Calculated properties

Formula, Space group, System, Theory, Remark, Result
amorphous 1:1:2 indium-gallium-zinc oxide, -, "O atom (bonded to 2 In and 2 Zn; 2.89 Å from the defect) at an O vacancy holding two H (charge +2; as one H on metal and a hydroxyl; the missing O was bonded to 2 In and 2 Zn; nearest metals Zn at 1.9 Å, In at 2.2 Å, In at 2.5 Å, Zn at 2.6 Å and Ga at 3.3 Å)", r2SCAN, such values missed their lab check; a learned potential made the glass, oxygen-17 quadrupolar coupling C_Q -2.52 MHz; electric-field-gradient (EFG) asymmetry η 0.75
α-In2Se3-type monolayer of Ga2SeTe2 (Te-Ga-Se-Ga-Te from the bottom), -, relaxation started from the polar configuration with the tetrahedral metal site below the octahedral one, PBEsol with spin-orbit coupling, not checked against measurements; another form is lower than the polar one, calculated electronic band gap 0.30 eV
hydroxylated α-Al2O3(0001) surface with 15.3 bridging OH groups per nm², -, "band of the bend of OH bonded to two Al (mixed with the symmetric N-C stretch of CH3 bonded to N; rock of CH3 bonded to N; the higher in wavenumber of 2 such; one mode per cell) at the reacting site before the step O-H* + O-SiMe2(NMe2)* → (O)2SiMe2* + HNMe2 (earlier: SiMe2(NMe2)2 binds at O-H and loses NMe2 as HNMe2), cell area 1.4 nm²", r2SCAN+rVV10, such values missed their lab check in r2SCAN+rVV10, band position (harmonic approximation) 1011 cm-1
α-cristobalite SiO2(101) with 4.9 single silanols per nm², -, "Cl atom (in Cl3HW; bonded to W; Cl-W 2.27 Å) of the adsorbed product of the step O-WCl4* + AlHMe2 → O-WHCl3* + AlMe2Cl (earlier: WCl5 binds at O-H and loses Cl as HCl), coverage 0.61 per nm²", r2SCAN on r2SCAN+rVV10 geometries, the product may have lower forms, ground-state Bader charge of Cl -0.47 e
bare (111)-oriented gold surface, -, "ordered monolayer of the thiol C6H5F9S (R-SH → RS* + ½ H2, R = 1H,1H,2H,2H-perfluorohexyl), surface density 2.75 molecules per nm², 1 in each cell", rev-vdW-DF2, this kind of calculation missed its lab check; without the metal adatoms that real thiolates bind; such tilts were far too large; without the herringbone reconstruction, tilt angle of the tails relative to the surface normal 55 deg
amorphous In2O3 (a-In2O3), -, "In atom (bonded to 4 O; to 5 O without the defect; 2.51 Å from the defect) at an O vacancy (charge +2; the missing O was bonded to 4 In; nearest metals In at 2.3 Å, In at 2.5 Å, In at 2.5 Å, In at 2.7 Å and In at 3.7 Å)", r2SCAN, "such values missed their lab check, which had only other elements; a learned potential made the glass", ¹¹⁵In NQCC (C_Q) -186 MHz; electric-field-gradient (EFG) asymmetry η 0.55
cubic Y2O3, Ia-3, "Al on Y's site next to a vacancy of O, charge +1, C1 symmetry", RPBE at r2SCAN's lattice, -, ⟨d(Al–O)⟩ over 4 O neighbors of the defect Al 1.871 Å
Ag(111) with no preadsorbed species, -, "band of the rock of CH3 bonded to Si (the highest in wavenumber of 3 such; 3 modes per cell) at the reacting site after the step SiMe3(NMe2) → SiMe3* + NMe2*, cell area 1.2 nm²", r2SCAN+rVV10, not checked against measurements; the product may have lower forms, out-of-plane IR intensity per cell 61 km/mol
gaseous Ti(OMe)4(OMe2), -, name: (dimethyl ether)tetramethoxotitanium, G0W0@ωB97X-D3(BJ)//ωB97X-D3(BJ), not checked against measurements, "vertical ionization energy from occupied level 7 (counted from the HOMO, degenerate levels as one) 14.3 eV; vertical ionization energy from occupied level 8 (counted from the HOMO, degenerate levels as one) 14.4 eV; vertical ionization energy from occupied level 9 (counted from the HOMO, degenerate levels as one) 14.8 eV; vertical ionization energy from occupied level 10 (counted from the HOMO, degenerate levels as one) 14.9 eV; vertical ionization energy from occupied level 11 (counted from the HOMO, degenerate levels as one) 14.9 eV; vertical ionization energy from occupied level 12 (counted from the HOMO, degenerate levels as one) 15.1 eV"
amorphous 1:1:4 indium-gallium-zinc oxide, -, "O atom (neighbours Ga at 1.87 Å (which has 4 O), Zn at 2.00 Å (4 O), Zn at 2.07 Å (4 O), Zn at 2.15 Å (4 O); 3.15 Å from the defect) at an O vacancy (charge +2; the missing O was bonded to 1 In, 1 Ga and 2 Zn; nearest metals Zn at 2.6 Å, In at 2.6 Å, Ga at 2.7 Å, Zn at 2.8 Å and Ga at 3.2 Å)", LAK on r2SCAN geometries, such values missed their lab check; a learned potential made the glass, oxygen-17 quadrupolar coupling C_Q -2.57 MHz; electric-field-gradient (EFG) asymmetry η 0.42
the gas-phase ligand exchange Pt(CH3)2(cod) + TiCl4 → Pt(CH3)(cod)Cl + Ti(CH3)Cl3, -, "cod: 1,5-cyclooctadiene", ωB97X-D3(BJ), -, d(Pt–Cl) of the new bond in the first product 2.31 Å; Mayer bond order of the first product's new platinum–chlorine bond 0.78; Hirshfeld charge q(Pt) in the first product 0.39 e; length of the new titanium–carbon bond in the second reaction product 2.01 Å; Mayer bond order between the newly bonded Ti and C atoms in the second product 1.20; net charge on Ti in the second product from Hirshfeld population analysis 0.45 e
rutile TiO2, P42/mnm, "Tc on Ti's site, charge -1, spin 1, about D2h symmetry, nucleus: O with 2 Ti at 1.94 to 1.95 Å and 1 Tc at 2.00 Å, 2.0 Å from the atom with the most spin, mean of 2 alike", r2SCAN on HSE06 geometries, -, nuclear quadrupole coupling constant of ¹⁷O -2.29 MHz; Voronoi spin population of the atom 0.069 electrons
amorphous 3:2:1 indium-gallium-zinc oxide, -, "O atom (bonded to 2 In and 1 Ga at 1.86 to 2.20 Å), defect-free, melt-quenched sample 7", r2SCAN with semicore states, such values missed their lab check; a learned potential made the glass, oxygen-17 quadrupolar coupling C_Q -3.40 MHz
lone Mn atom adsorbed on Cu(100) with both in-plane lattice constants expanded by 3%, -, -, transition-state theory on PBEsol with r2SCAN+rVV10's prefactor, "not checked against measurements; the prefactor is assumed, and may be tenfold off", exchange frequency per pathway with a surface atom at 25 °C 720 s⁻¹; exchange frequency per pathway with a surface atom at 100 °C 64000 s⁻¹; exchange frequency per pathway with a surface atom at 250 °C 1.1e+07 s⁻¹; exchange frequency per pathway with a surface atom at 400 °C 1.8e+08 s⁻¹
interstitial O near the interface of amorphous SiO2 on amorphous InGaZnO4, -, "4.7 Å into the amorphous InGaZnO4 from interface 1, bonded to 1 Ga + 1 In + 1 O at charge +2, bonded to 2 Ga + 2 In at charge -2", HSE06, one site in one model; includes a wider rearrangement of the stack; the defect moves or rebonds away from this site; not converged with the cell's size; this method missed its lab check, effective U for charge state -1 -1.26 eV
gaseous Co(OAc)2, -, name: bis(acetato)cobalt, G0W0@ωB97X-D3(BJ)//ωB97X-D3(BJ), not checked against measurements, "vertical ionization energy from occupied level 7 (counted from the HOMO, degenerate levels as one) 12.1 eV; vertical ionization energy from occupied level 8 (counted from the HOMO, degenerate levels as one) 12.7 eV; vertical ionization energy from occupied level 9 (counted from the HOMO, degenerate levels as one) 13.1 eV; vertical ionization energy from occupied level 10 (counted from the HOMO, degenerate levels as one) 13.4 eV; vertical ionization energy from occupied level 11 (counted from the HOMO, degenerate levels as one) 13.5 eV; vertical ionization energy from occupied level 12 (counted from the HOMO, degenerate levels as one) 14.1 eV"